Gallium on the indium site in CuAu-I ordered GaInAs2 (space group No. 115) (at the chemical potential limit most favorable to the defect) was studied in r2SCAN+rVV10 with HSE06 band edges, where its E_form at the VBM (q = 0) equals -0.01 eV.